Calculated properties

According to r²SCAN, CoAl [Pm-3m] (in tension along [100], other stresses relaxed) (remark: run without spin, though a magnetic state lies lower at the highest stress) has a strain energy (at 15% tensile strain) of 120.9 meV/atom, a strain energy (at 17.5% tensile strain) of 152.9 meV/atom, a strain energy (at 20% tensile strain) of 185.4 meV/atom, a strain energy (at 22.5% tensile strain) of 218.8 meV/atom and a strain energy (at 25% tensile strain) of 253.3 meV/atom. At the RPBE//rev-vdW-DF2 level, the RuCl4 adsorbate on the Al termination of RuAl(100) with an existing C2H5 adlayer (4.7 C2H5 nm⁻²) (periodic surface cell of 1.07 square nanometres) (remark: the same calculation in rev-vdW-DF2 missed its lab check on clean surfaces; the layer rearranges into a higher form than its reference, and a lower one may exist) shows an adsorption energy (negative if bound) of -1.74 eV and a change in adsorption energy from the clean surface (positive if weaker) of 3.76 eV. According to ωB97M-V//ωB97X-D3(BJ), gaseous Ni(OH)(iPr-amd)⁻ (anion of: (N,N'-diisopropylacetamidinato)(hydroxo)nickel) has a ground-state spin multiplicity of 2. At the HSE06 level, interstitial Si in InAlP2 [P-4m2] (remark: a lower state may be missing; the guest may have taken a host atom's site; a charge may not be stable; this method missed its lab check) shows a transition level above valence band (+4/+3) of 0.19 eV and a transition level below conduction band (+4/+3) of 2.08 eV. According to ωB97X-D3(BJ), gaseous Hf(NMe2)3(NSi2H6)⁻ (doublet, anion of: tris(dimethylamido)(disilylamido)hafnium) (remark: the ion is at best metastable) has a shortest Hf-N distance (center to ligand) of 2.104 Å, a longest Hf-N distance (center to ligand) of 2.164 Å, a smallest N-Hf-N angle of 94 degrees and a largest N-Hf-N angle of 148 degrees. At the r2SCAN+rVV10 level, the reaction OH* + AcOH → OAc* + H2O (surface group's replacement) on hydroxylated (001) surface of anatase TiO2, bearing 4.7 terminal OH groups per square nanometre (1.28 nm² simulation cell) (remark: not checked against measurements) shows an adsorption energy before reaction (negative if bound) of -0.98 eV, a reaction energy (from the separated reactants to the separated products) of -0.08 eV, a reaction energy (from the separated reactants to the separated products, at the best site found) of -0.14 eV, a reaction energy (from the separated reactants to the adsorbed products, before desorption) of -0.77 eV and a desorption energy of the gaseous product of 0.69 eV. At the G0W0@ωB97X-D3(BJ)//ωB97X-D3(BJ) level, gaseous ICl2 (name: iodine dichloride) (remark: not checked against measurements) shows a binding energy of occupied level 13 (counted from the highest, with levels of like energy grouped) of 22.3 eV, a binding energy of occupied level 14 (counted from the highest, with levels of like energy grouped) of 25.1 eV and a binding energy of occupied level 15 (counted from the highest, with levels of like energy grouped) of 26.0 eV. At the PBEsol (partly with r2SCAN force constants) + T-matrix and Boltzmann transport level, Ag on Zn's site in wurtzite ZnO [P63mc] (charge -1, no free-carrier scattering, 1e20 defects/cm³) (remark: the same calculation in r2SCAN missed its lab check on dopants that give free carriers; the defect's scattering is probably a little low; rough, as an atom is too loosely held to be harmonic) shows a mean phonon-defect scattering rate from the force-constant change alone (1.5 THz) of 82 ns⁻¹, a mean phonon-defect scattering rate from the force-constant change alone (2 THz) of 27 ns⁻¹, a mean phonon-defect scattering rate from the force-constant change alone (3 THz) of 62 ns⁻¹ and a mean phonon-defect scattering rate from the force-constant change alone (4 THz) of 59 ns⁻¹. At the HSE06 level, Zn in place of Si near the interface of amorphous SiO2 atop amorphous InGaZnO4 in model 2 (1.6 Å from interface 2 in a-SiO2, coordinated by 4 O) (remark: one site in one model; a metastable level; includes a wider rearrangement of the stack; not converged with the cell's size; this method missed its lab check; includes rebonding) shows a vertical level above valence band of amorphous InGaZnO4 (charge -1 to -2) of 2.42 eV, a relaxation energy after the vertical transition (charge -1 to -2) of 1.48 eV and a mass-weighted displacement ΔQ between the charge states (-1/-2) of 6.6 amu^½ Å. According to HSE06, the Sr(La)–H(i) complex in rhombohedral LaAlO3 (global-minimum configuration found for each charge state) (remark: rough, as the host's stress is far from linear; the pair may not be bound; it may have changed its form; not checked against measurements) has a change in formation energy at -2% biaxial strain in the (001) plane (charge -2, Fermi level at the valence band top) of 136 meV, a change in formation energy at +2% biaxial strain in the (001) plane (charge -2, Fermi level at the valence band top) of -486 meV and a change in formation energy at +1% strain under uniaxial stress along [100] in the most favourable orientation (charge -2, Fermi level at the valence band top) of -207 meV. According to r2SCAN+rVV10, the band of the C-H stretch of CH3 bonded to N (the higher in wavenumber of 2 such; one mode per cell) at the reacting site after the step SiMe3(NMe2) → SiMe3* + NMe2* on bare monoclinic ZrO2(-111) (1.3 nm² cell) (remark: the product may have lower forms) has a mean length of the stretching bonds of 1.096 Å and a Cartesian force constant between the bond's two atoms (along the bond) of 28.8 eV/Å². According to ωB97X-D3(BJ), the protonolysis reaction Sc(NH2)2Cl(g) + NH3(g) → Sc(NH2)3(g) + HCl(g) has a Sc-N distance (new bond in the first product) of 2.00 Å, a Sc-N Mayer bond order (new bond in the first product) of 0.96, a Hirshfeld charge on the Sc in the first product of 0.76 e, a H-Cl distance (new bond in the second product) of 1.28 Å and a H-Cl Mayer bond order (new bond in the second product) of 0.99. According to RPBE on r2SCAN+rVV10 geometries, single In atom on free-standing monolayer 1H-WSe2 with a V_WSe3 vacancy complex (one W and three neighbouring Se, cut from the upper face) (remark: the same calculation in r2SCAN+rVV10 missed its lab check) has an energy relative to an adatom on the pristine sheet (at its deepest site) of -1.30 eV and an energy relative to an adatom on the pristine sheet (at the transition state for passing through) of -0.69 eV. According to rev-vdW-DF2, the band of the rock of CH3 bonded to Si (the highest in wavenumber of 3 such; 3 modes per cell) at the reacting site after the step SiMe3(NMe2) → SiMe3* + NMe2* on W(110), with half a layer of O in threefold hollows (2×1) (1.1 nm² cell) (remark: not checked against measurements; the product may have lower forms) has an infrared intensity (per cell, field normal to the surface) of 47 km/mol. According to r2SCAN+rVV10//rev-vdW-DF2, the reaction HfCp2Cl* → HfCp2* + Cl* on Si-terminated HfSi(210) (axes b < c < a) (remark: this method puts whole depositions too far uphill) has a reaction energy (each species adsorbed separately) of 0.81 eV. At the rev-vdW-DF2 level, F absorbed interstitially just beneath the CoSi(100) surface with Co/Si termination (F adlayer at 5.1 at./nm² (4 at./cell), most weakly held atom buried at its energetically preferred site no more than 2.15 Å down, rest of the layer still on the surface) shows a largest displacement of a host atom (in the cell, from all its F atoms together) of 1.01 Å and a strain energy of the host lattice (in the cell, from all its F atoms together) of 2.26 eV.